| Compound | Space group | Case | Functional | Remark | Result |
|---|---|---|---|---|---|
| hydroxyl-terminated α-Al2O3(0001) at a bridging OH coverage of 15.3 nm⁻² | - | C atom (bonded to 3 H and N; one of 4 alike) of intact adsorbed Zr(NEtMe)4, θ = 0.73 nm⁻² | r2SCAN ΔSCF on r2SCAN+rVV10 geometries | not checked against measurements | C 1s core-level shift with respect to C bound to 3 H and N in gaseous Zr(NEtMe)4 -1.18 eV; initial-state part of the C 1s shift (relative to C bonded to 3 H and N in gaseous Zr(NEtMe)4) -0.33 eV; final-state (screening) part of the C 1s shift (relative to C bonded to 3 H and N in gaseous Zr(NEtMe)4) -0.85 eV |
| ZnTe | F-43m | 1/2[1-10](111) slip, shuffle set, p = 2×10²⁰ cm⁻³ | r2SCAN | - | length of the slip vector, b 4.324 Å |
| interstitial Pb in amorphous Si3N4 | - | mean of per-cell minimum-energy sites | r2SCAN+rVV10 on r2SCAN geometries | not checked against measurements; a learned potential made the glass; the guest binds to a flaw of the glass in some cells | (0/2+) thermodynamic transition level above the valence band edge 1.22 eV |
| HfF4(s) | C2/c | etch reaction HfF4(s) + 2 NH3(g) → HfF4(NH3)2(g) | ωB97M-V//r2SCAN+rVV10 | only r2SCAN+rVV10 has a lab check's verdict | overall reaction energy, normalized per atom removed 0.75 eV |
| WN | Pm-3m | dissolved Mo, rich limits set by the pure elements or spontaneous vacancies, ignoring other compounds | r2SCAN | not checked against measurements; this route is in doubt | Q_int (equilibrium, W-rich, from the most stable site) 5.90 eV; Q_int (equilibrium, N-rich, from the most stable site) 6.86 eV |
| Ge-I | - | B interstitial defect (B_i) | DD-RSH-CAM | a lower state may be missing; the guest may have taken a host atom's site; a further charge may be stable; this method missed its lab check | most positive thermodynamically stable charge state 1 e |
| Ta(NH3)Cl adsorbed on N-terminated ε-TaN(10-11) | - | - | optB88-vdW//rev-vdW-DF2 | the same calculation in rev-vdW-DF2 missed its lab check; some starts fell apart, so it may be short-lived | energy of formation from Ta(s), HCl(g), NH3(g) and H2(g) -2.82 eV |
| I atom transfer from adsorbed SiH3I to the Si-terminated C54-TiSi2(111) surface, leaving SiH3* | - | - | r2SCAN+rVV10//rev-vdW-DF2 | the same calculation in rev-vdW-DF2 missed its lab check; it probably has a faster way to split | energy of the activated complex relative to the reactant in the gas phase -0.04 eV |
| a-InGaZnO4 obtained at a quenching rate of 270 K ps⁻¹ | - | Zn atom (bonded to 4 O; 3.75 Å from the defect) at an O vacancy holding two H (charge +2; as one H on metal and a hydroxyl; the missing O was bonded to 2 In and 1 Ga; nearest metals Ga at 1.8 Å, In at 2.4 Å, Zn at 2.9 Å, In at 3.0 Å and In at 3.7 Å) | r2SCAN | not checked against measurements; a learned potential made the glass; without the cell's charged background, about 0.2 eV higher per unit of positive charge; with the core hole its sign may differ | initial-state Zn 1s binding energy relative to the average for zinc in the defect-free film 0.29 eV; Zn 1s BE shift (initial state only, same atom, defective minus pristine) -0.05 eV |
| amorphous gallium zinc oxide with an atomic Ga:Zn ratio of 1:5 | - | O atom (bonded to 4 Zn; 4.00 Å from the defect) at an O vacancy holding two H (charge +2; as one H on metal and a hydroxyl; the missing O was bonded to 4 Zn; nearest metals Zn at 2.1 Å, Zn at 2.2 Å, Zn at 2.3 Å, Zn at 2.8 Å and Zn at 3.7 Å) | r2SCAN | such values missed their lab check; a learned potential made the glass | ¹⁷O quadrupole coupling C_Q (eQV_zz/h) 1.38 MHz; quadrupolar asymmetry parameter ηQ 0.54 |
| dissociation of adsorbed CHOH into adsorbed HCO and an adsorbed H atom on Si-terminated MnP-type RhSi(011) (axes b < a < c) | - | - | r2SCAN+rVV10//rev-vdW-DF2 | the same calculation in rev-vdW-DF2 missed its lab check | activation energy (Ea) relative to the adsorbed reactant state 0.51 eV |
| P42/nmc-phase Hf0.5Zr0.5O2 with 12.5% P cation substitution compensated by vacancies on 3.12% of the cation sites | - | 0 GPa, Zr14Hf13P4O64 quasirandom supercell, single configuration | HSE06 on r2SCAN+rVV10 geometries | the same calculation in r2SCAN+rVV10 missed its lab check; the tetragonal cell is distorted, and is tetragonal only on average | energy referenced to the monoclinic P2_1/c phase -43.8 meV per formula unit |
| reaction Mo(CH2CHCH2)Cp(CO)2* + O* → Mo(cyclo[CCHCHCHCH])(CH2CHCH2)(CO)2* + OH* on Mo(110) | - | - | rev-vdW-DF2 | - | transition-state C–H bond length for the bond being broken 1.48 Å; length of the forming H-O bond in the transition state 1.20 Å; imaginary frequency of the transition state (magnitude, rigid slab) 1275 cm⁻¹; net Bader charge on the adsorbate in the activated complex -3.77 e; ZPVE correction to the forward barrier height -0.15 eV |
| gas-phase reaction ZnMe(OiPr) → ZnMe(OH) + propene | - | - | CCSD(T)//PBE0-D3(BJ) | not checked against measurements | single-step enthalpy barrier at 298 K 257.6 kJ mol⁻¹ |
| the gas-phase dissociative ionization e⁻ + Ti(NMe2)2(OH)2 → Ti(NMe2)2(OH)⁺ + OH + 2 e⁻ | - | - | r2SCAN-D4//ωB97X-D3(BJ) | not checked against measurements | reaction threshold energy from thermochemistry at 0 K 10.71 eV |
| a free-standing (001) film of 6 cation layers cut from brookite (Pbca) TiO2 | - | indexed on a 9.2 × 5.4 × 5.1 Å cell, with 1 NH3 taken up on each face per 50 Å² cell | r2SCAN+rVV10 | not checked against measurements | mean cation–anion bond length in cation layer 1 (numbered from the surface, average of the two faces) 1.883 Å; mean cation–anion bond length in cation layer 2 (numbered from the surface, average of the two faces) 1.939 Å; mean cation–anion bond length in cation layer 3 (numbered from the surface, average of the two faces) 1.942 Å |
| baddeleyite-type HfO2 | - | Ag on the Hf site (Ag_Hf), total spin moment of 1 μB in the +2 charge state and 0 μB in the +1 charge state, with a metastable structure in the +1 charge state | HISS | - | total mass-weighted distortion ΔQ (+2/+1) 3.24 amu^½ Å; max. atomic displacement, +2/+1 0.13 Å |
| Al substituting for Ir at the Σ5 (310)[001] symmetric tilt grain boundary in CsCl-type IrAl | - | most stable site, one antisite atom per 0.85 nm² | r2SCAN | - | nearest-neighbour Al-Ir distance of the antisite atom 2.41 Å; shortest Al-Al bond length at the antisite atom 2.64 Å; Bader charge of the Al antisite 1.72 e; atomic volume of the Al antisite from Voronoi tessellation 15.3 Å^3 |
| Sr-substituted polar orthorhombic ZrO2 with Sr on 6.25% of cation sites and 3.12% of the O sites vacant to compensate it | - | 0 GPa, Zr30Sr2O62 quasirandom supercell, single configuration | r2SCAN+rVV10 | - | ECN of Sr 6.2; mean bond distance of Sr to its bonded neighbours 2.455 Å; ECN of Zr 6.5; mean bond distance of Zr to its bonded neighbours 2.139 Å; ECN of O 3.3; mean bond distance of O to its bonded neighbours 2.142 Å |
| Si(001)-(2×1):Cl | - | reaction GeH4(g) + Cl* → H* + GeH3Cl(g) (exchange with a surface group; the two bonds swap partners) at a surface Si atom, surface supercell of 2.36 nm² | transition-state theory on HSE06-D3(BJ)//r2SCAN+rVV10 | not checked against measurements | common logarithm of the barrier-crossing frequency per free site, in s⁻¹, from the gas at 1 Torr and 400 °C -8.0; common logarithm of the barrier-crossing frequency per free site, in s⁻¹, from the gas at 1 Torr and 600 °C -5.4; common logarithm of the barrier-crossing frequency per free site, in s⁻¹, from the gas at 1 Torr and 800 °C -3.7; common logarithm of the barrier-crossing frequency per free site, in s⁻¹, from the gas at 1 Torr and 1000 °C -2.6 |
| ZnNi3La3 | Cmcm | r2SCAN-optimized geometry with lattice parameters a < b < c | r2SCAN+SOC | - | ρλ along the a axis at constant λ 15.4 ×10⁻¹⁶ Ω m²; product of bulk resistivity and electron mean free path for current along b, with constant mean free path 28.9 ×10⁻¹⁶ Ω m²; resistivity–mean free path product for transport along c, constant-λ approximation 22.8 ×10⁻¹⁶ Ω m²; resistivity scaling figure of merit ρλ (constant-λ approximation, from orientation-averaged σ) 20.9 ×10⁻¹⁶ Ω m² |
| Sc-doped wurtzite AlN with Sc on 50% of cation sites | - | 0 GPa, Al24Sc24N48 quasirandom supercell, single configuration | r2SCAN+rVV10 | - | mean qB(Al) 2.49 e; mean qB(Sc) 1.88 e; mean qB(N) -2.19 e |
| Ta(NMe2)5 adsorbed on W(110), with half a layer of O in threefold hollows (2×1) | - | molecular adsorbate, areal density 0.88 nm⁻² | vdW-DF2 | not checked against measurements | ΔE_ads (negative means binding) -0.98 eV |
| bare Ru(0001) | - | reaction SiMe3(NEt2) → C7H18NSi* + H* (by C-H scission; SiMe3(NEt2) = (diethylamino)trimethylsilane), 1.01 nm² cell, gas at 10 Pa | transition-state theory on optB88-vdW//r2SCAN+rVV10 | r2SCAN+rVV10 missed its lab check on sticking probabilities | kB T² d ln k/dT for the reaction from the adsorbed state at 250 °C 0.44 eV; log10 of the rate constant from the adsorbed state in s⁻¹ at 250 °C 7.7; log kb (base 10, backward reaction, s⁻¹) at 250 °C 3.8; log10 of the probability of reaction per gas-surface collision at 250 °C -1.3 |
| an isolated pair of neutral Ar and Ni atoms | - | lowest electronic state found, relative to the separate atoms | scalar-relativistic CCSD(T) | not checked against measurements; less sure, as one determinant describes the pair poorly | pair potential V(r) at r = 1.8 Å 1.829 eV; pair potential V(r) at r = 2.4 Å 0.317 eV; pair potential V(r) at r = 2.6 Å 0.276 eV |
| in-plane Se divacancy in free-standing monolayer 2H-MoSe2 | - | - | dielectric-dependent range-separated hybrid r2SCAN | the defect holds the carrier little better than the perfect sheet does; such values missed their lab check | (2−/−) thermodynamic transition level above the valence band edge 2.48 eV; (2−/−) thermodynamic transition level below the conduction band edge -0.04 eV; absolute (-1/-2) transition level (vacuum level = 0) -3.51 eV |
| an isolated pair of neutral Al and Ga atoms | - | lowest electronic state found, relative to the separate atoms | scalar-relativistic LDA | not checked against measurements | pair potential V(r) at r = 1.8 Å 0.709 eV; pair potential V(r) at r = 2 Å -1.077 eV; pair potential V(r) at r = 2.2 Å -1.798 eV |
| gaseous IrOCl | - | name: chlorooxoiridium | PBE0-D3(BJ)//ωB97X-D3(BJ) | not checked against measurements | vertical ionization energy 10.05 eV; adiabatic ionization potential 9.97 eV; vertical electron affinity 2.43 eV |
| amorphous Ga2O3 (a-Ga2O3) | - | O atom (bonded to 3 Ga at 1.81 to 2.05 Å), undefected host, quenched structure no. 1 | HSE06 on r2SCAN geometries | such values missed their lab check; a learned potential made the glass | ¹⁷O quadrupole coupling C_Q (eQV_zz/h) 5.36 MHz |
| polar orthorhombic (Pca21) HfO2 with Al on 3.12% of the cation sites and F on 1.56% of the anion sites | - | stress-free cell, one SQS of composition Hf31AlO63F, uniform +P to -P reversal, polar ↔ spacer layers | LDA | not checked against measurements | energy barrier for polarization reversal 117.5 meV per formula unit; ΔE between final and initial polarization states, E_final − E_initial, with dopants kept on their original sites 15.5 meV per formula unit; switched charge density along c divided by two (Ps) 53.5 μC/cm2 |
| decomposition of surface-bound HCOOH to surface-bound COOH and H on Ir(111) with 11.6 coadsorbed F atoms per nm² | - | A = 1.03 nm² | rev-vdW-DF2 | this method missed its lab check on clean surfaces' barriers | activation energy (Ea) relative to the adsorbed reactant state 0.82 eV; reverse Ea relative to isolated adsorbed products 1.09 eV; change in transition-state energy from the clean surface, with both energies relative to the gas -0.80 eV |
| oxidation of the Si-Si bond in the silicon cluster model Si(SiH3)(OH)2-SiH3 by aqueous H2O2/HF | - | 3 further explicit waters, etchant at 1 mol/L, its parts already together, an alternative to the lowest path found, multistep oxidation | ωB97M-V/C-PCM//B3LYP-D4 | this method missed its lab check | ΔG‡ at 25 °C (maximum rise in G from the reactants or any prior minimum) 90.8 kJ mol⁻¹ |